When one extra H2O molecule (intact or dissociated into two OH groups) in low-density a-InGaZnO<sub>4</sub> (4.75 g/cm³) (averaged over void-adjacent sites) is calculated with HSE06 (relaxed in HSE06) (remark: a learned potential made the glass; not checked against measurements, and a related check on crystals missed), the relative energy of the two-OH form (intact molecule taken as zero) is -0.47 eV.